DFT results

With r2SCAN, we obtain for triclinic TiCa3OS4 (P1, #1) a density of 2.78 g/cm³, an energy above competing phases of 50 meV/atom and a cohesive energy of 5.24 eV/atom. With HSE06, we obtain for K2MgSiO4 (C2221) a calculated band gap of 5.57 eV. With HSE06, we obtain for trigonal CaRu2O6 (calcium ruthenium oxide) (P-31m, #162) a calculated least direct gap of 2.53 eV, a density of 4.93 g/cm³ and an energy above competing phases of -28 meV/atom. With r2SCAN, we obtain for ScRhSi (Pnma) a density of 6.12 g/cm³, an energy above competing phases of -78 meV/atom, a cohesive energy of 5.89 eV/atom and a states at Fermi level of 0.35 per eV per atom. Calculations on trigonal SrSi8 (strontium silicide) (P-3m1, #164) with r2SCAN yield a density of 2.69 g/cm³, an energy above competing phases of 36 meV/atom, a cohesive energy of 4.46 eV/atom and a states at Fermi level of 0.02 per eV per atom. With r2SCAN+rVV10, we obtain for monoclinic Tl2MgSnTe4 (thallium magnesium tin telluride) (P2/m, #10) a net magnetic moment of 0.00 μB/atom. Calculations on triclinic Zn2V2O7 (zinc pyrovanadate) (P-1, #2) with HSE06 yield a calculated least direct gap of 4.17 eV. Calculations on orthorhombic Sr3MgO4 (strontium magnesium oxide) (Pnnm, #58) with r2SCAN+U yield a net magnetic moment of 0.00 μB/atom. With r2SCAN, we obtain for hexagonal Fe2GeAs (P-6m2, #187) a density of 7.23 g/cm³, an energy above competing phases of 94 meV/atom, a cohesive energy of 4.01 eV/atom and a states at Fermi level of 0.48 per eV per atom. Calculations on orthorhombic PrCuO3 (praseodymium copper oxide) (Pnma, #62) with r2SCAN+U yield a density of 7.33 g/cm³ and an energy above competing phases of 23 meV/atom. Calculations on triclinic Ti2CaC14S4 (P-1, #2) with r2SCAN (remark: the magnetic order is undecided) yield a net magnetic moment of 0.00 μB/atom. With PBEsol+DMFT at 600 K with a fixed double counting, paramagnetic, we obtain for cubic Fe-Pd-Al compound FePdAl2 (Fm-3m, #225) (double counting: fixed, bands: pbesol, kelvin: 600) a paramagnet's gap by DMFT of 0.0 eV, a mass enhancement by DMFT of 2.49, an electronic heat capacity coefficient γ by DMFT, per formula unit of 14.5 mJ/(mol K²), a paramagnet's largest lasting local moment along one axis by DMFT of 0.86 μB and a largest instantaneous local moment along one axis by DMFT of 1.82 μB. With r2SCAN, we obtain for orthorhombic CuBa5C2O2 (Cmcm, #63) (remark: the magnetic order is undecided) a largest atomic moment of 0.06 μB, a magnetisation of 0.04 T and a size of the spin polarisation at Fermi level of 2 %. Calculations on Rh3F4 (P1) with r2SCAN (remark: the magnetic order is undecided) yield a largest atomic moment of 1.22 μB and a lead of parallel spins over the best other order of -3 meV per magnetic atom. Calculations on cubic Y-Be-Al compound YBe4Al (311) (F-43m, #216) with r2SCAN yield a surface energy of 0.93 J/m2. With r2SCAN+U+rVV10, we obtain for orthorhombic Cr2SnO5 (chromium tin oxide) (Cmcm, #63) a volume of 11.8 Å³/atom.